First-principles data

| Compound | Space group | Theory | Remark | Formation energy [eV/atom] |
|---|---|---|---|---|
| Zn2LaPtGa | I4mm | AM05 | doubtful: it includes the strain energy of another functional's geometry | -0.59 |
| TaAgPtPd | I-4m2 | r2SCAN | - | -0.25 |